Calculated properties

According to r2SCAN, ordered PbHf0.5Zr0.5O3 (Fm-3m) (remark: doubtful) has a harmonic average of the effective mass of holes over crystal directions of 0.767 m_0.
According to r2SCAN, cubic perovskite PbZrO3 has an enthalpy of formation of -2.71 eV/atom.
At the PBEsol level, Be3La2P4 (P-6m2) shows a volume of 21.8 Å3/atom.
According to SevenNet-l3i5 (machine-learned potential), FeNiB2 (Imma) has a volume of 8.1 Å3/atom.
According to LDA, hcp Zr (under an applied pressure of 2 GPa) has an average DOS within approximately ±0.2 eV of the Fermi level of 1.024 states/eV per atom.
At the PW91 level, ordered CdSe0.5Te0.5 (P3m1) ((0001)-plane biaxial strain: +1.6%) shows a theoretical band gap E_g of 0.17 eV.
At the PBE level, YAlS3 (R-3c) shows a lowest Γ-point phonon frequency excluding acoustic modes (imaginary reported as negative) of -117.3 cm^-1.
At the RPBE level, Cu3Al2 (C2/m) ((001)-plane biaxial strain: +1.5%) shows an average DOS within approximately ±0.2 eV of the Fermi level of 0.202 states/eV per atom, a ΔE vs. the undeformed cell of 1.914 meV atom⁻¹ and a mean in-plane stress (negative in compression) of 1.355 GPa.